DFT results

formula  symmetry  system  theory  remark  result  lab value
nickel dioxide (NiO₂)  Fd-3m  temperature: 300  Boltzmann equation in PET-MAD, on a structure that the potential relaxed and DFT didn't  -  direction-averaged lattice thermal conductivity at 300 K from the phonon BTE with a machine-learning interatomic potential 97.39 W m⁻¹ K⁻¹; lattice thermal conductivity (LTC) along the highest-LTC direction, MLFF-based BTE, 300 K 97.39 W m⁻¹ K⁻¹; Boltzmann-transport lattice thermal conductivity κl along the poorest-conducting direction at 300 K from a machine-learned force field 97.39 W m⁻¹ K⁻¹; κph anisotropy ratio (max/min, 300 K, MLFF + BTE) 1.00; isotopically pure mean κL at 300 K (MLIP, BTE) 108.22 W m⁻¹ K⁻¹; mean relative phonon linewidth at 300 K (BTE, machine-learning potential) 0.18 %  -
MgYSi₂O₅N  C2  -  r2SCAN  -  volume 10.9 Å³ per atom  -
TaSi2  I4/mmm  (001) surface  PBEsol  -  workfunction 4.16 eV  TaSi2 (P6222): work function = 4.71 eV (298 K)
GaMnO₃  Pmma  temperature: 300  HSE06  without scattering by spins  phonon thermal conductivity in the direction of highest conductivity at 300 K from HSE06 Boltzmann transport calculations 14.99 W m⁻¹ K⁻¹; isotopically pure mean κL at 300 K (HSE06, BTE) 8.29 W m⁻¹ K⁻¹; aa component of the lattice thermal conductivity tensor at 300 K (phonon Boltzmann equation, DFT-HSE06) 4.70 W m⁻¹ K⁻¹; lattice thermal conductivity κb at 300 K from HSE06 BTE calculations 14.99 W m⁻¹ K⁻¹; phonon thermal conductivity along c at 300 K from Boltzmann transport calculations with the HSE06 hybrid functional 5.06 W m⁻¹ K⁻¹  -
AlGaAg  F-43m  spin-orbit: if heavy  linear response in r²SCAN  -  electron-phonon coupling constant 0.75  -
Pd₈YCa₇  Pmm2  -  r2SCAN  -  formation energy per atom -0.71 eV per atom  -
4H-aluminum nitride  P6₃mc  -  AMSET (on r²SCAN's bands)  -  electron drift mobility in the photodiode 619.3 cm²/(V s); photodiode hole mobility μh 67.2 cm²/(V s)  -
pyrochlore yttrium dititanate  -  -  r²SCAN+rVV10  -  total magnetic moment per atom 0.00 μB/atom  -
Ti₈C₃N₅  R-3m  -  r2SCAN  -  mass density 5.23 g/cm^3; energy above the convex hull of competing phases 3 meV/atom; cohesive energy 6.88 eV per atom; electronic DOS g(EF) 0.36 per eV per atom  -
Sc₃AsSe₃  Pm-3m  temperature: 300  Boltzmann equation in r²SCAN  -  mean relative phonon linewidth at 300 K (r2SCAN) 1.3 %; relative coherence contribution to the lattice thermal conductivity at 300 K (BTE, r2SCAN) 2.48 %  -
selenium(IV) oxide (SeO₂)  P4₁2₁2  -  r²SCAN+rVV10  -  mass density 4.41 g/cm^3; energy above the convex hull of competing phases 53 meV/atom; cohesive energy 3.50 eV per atom  SeO2 (selenolite, P42/mbc): density = 4.16 g/cm³ (calculated from X-ray cell)
Al₆TeO₁₂(102)  P-1  -  r2SCAN  -  surface formation energy 1.32 J/m^2  -
V2WO8  P212121  temperature: 150  r²SCAN+U  -  c-axis lattice thermal conductivity at 150 K from the Boltzmann transport equation with r2SCAN+U 1.41 W m⁻¹ K⁻¹  -
arsenopyrite-type rhodium diphosphide  P2₁/c  -  HSE06  -  computed lowest direct bandgap 1.16 eV  -
Ta2O3F3  Pmna  -  r2SCAN  the magnetic order is undecided  maximum local magnetic moment 0.15 μB; saturation magnetic polarisation Js 0.00 T; magnitude of the spin polarization at the Fermi level 0.00 %; energy of the lowest non-ferromagnetic order relative to the ferromagnetic state -10.5 meV per magnetic atom  -
InCuTeS  I2₁2₁2₁  -  HSE06  -  computed lowest direct bandgap 0.81 eV  -